methylated amorphous SiO2 with 2.8 Si-CH3/nm² and 1.4 OH/nm² (model of SiOCH), reaction O-H* + SiMe2(nBu)(NMe2) → O-SiMe2(nBu)* + HNMe2 (SiMe2(nBu)(NMe2) = butyl(dimethylamino)dimethylsilane), at a gas pressure of 10 Pa, in a 1.45 nm² simulation cell / transition-state theory on r²SCAN+rVV10 (remark: this method missed its lab check on sticking probabilities; one patch of a glass that a learned potential made; the slab may have a lower form) / Arrhenius activation energy referenced to the adsorbed state at 250 °C: 0.66 eV / log10 of the attempt frequency for reaction from the adsorbed state in s⁻¹ at 250 °C: 11.4 / log10 of the rate constant from the adsorbed state in s⁻¹ at 250 °C: 5.0 / log10(k_−1/s⁻¹) for the reverse step at 250 °C: -0.8 / log10 of the reaction probability per surface collision at 250 °C: -4.9
clean Ru(0001) surface, reaction Ru(EtCp)2 → C14H17Ru* + H* (by C-H scission; Ru(EtCp)2 = bis(ethylcyclopentadienyl)ruthenium) at a full inhibitor layer of (dimethylamino)trimethylsilane (bound by SiMe3(NMe2) → SiC5H14N* + ½ H2; 1.9 per nm²), at a gas pressure of 10 Pa, in a 1.57 nm² simulation cell / transition-state theory on optB88-vdW//r²SCAN+rVV10 (remark: not checked against measurements; from a constrained structure, not a true saddle; the inhibitors move aside, over an unknown barrier; the top may be a constrained point on the way into the layer; with estimated vibrations) / Arrhenius activation energy referenced to the adsorbed state at 250 °C: 0.41 eV / log10 of the rate constant from the adsorbed state in s⁻¹ at 250 °C: 8.1 / log10(k_−1/s⁻¹) for the reverse step at 250 °C: 8.8 / log10 of the reaction probability per surface collision at 250 °C: -3.8
a-Si3N4 with 4.3 NH2/nm² and 4.3 NH/nm², reaction [C5H7O2]* + Ru(cymene)(chd) → [C5H7O2]Ru(cymene)* + chd (Ru(cymene)(chd) = (1,3-cyclohexadiene)(p-cymene)ruthenium) at a full inhibitor layer of acetylacetone (enol) (bound by Hacac + NH2* → C5H7O2* + NH3; 3.4 per nm²), less one molecule per cell,, at a gas pressure of 10 Pa, in a 1.16 nm² simulation cell / transition-state theory on rev-vdW-DF2//r²SCAN+rVV10 (remark: not checked against measurements; crowded by its periodic images; from a constrained structure, not a true saddle; its edge-sharing tetrahedra may be unusually reactive; one patch of a glass that a learned potential made; the products lie above the transition state; the slab has a lower form; with estimated vibrations) / Arrhenius activation energy referenced to the adsorbed state at 250 °C: 2.54 eV / log10 of the rate constant from the adsorbed state in s⁻¹ at 250 °C: -10.2
amorphous Al2O3 with 7.2 OH per nm², reaction [C6H4N3]* + Mo(CO)6 → [C6H4N3]Mo(CO)5* + CO at a full inhibitor layer of benzotriazole (bound by benzotriazole + OH* → C6H4N3* + H2O; 3.6 per nm²), less one molecule per cell,, 1.11 nm² cell, gas at 10 Pa / transition-state theory on HSE06-D3(BJ)//r²SCAN+rVV10 (remark: not checked against measurements; an unconfirmed saddle; one patch of a glass that a learned potential made; the slab has a lower form; with estimated vibrations) / Arrhenius activation energy referenced to the adsorbed state at 250 °C: 1.45 eV / log10 of the rate constant from the adsorbed state in s⁻¹ at 250 °C: -1.6 / log10(k_−1/s⁻¹) for the reverse step at 250 °C: 4.0 / log10 of the reaction probability per surface collision at 250 °C: -12.2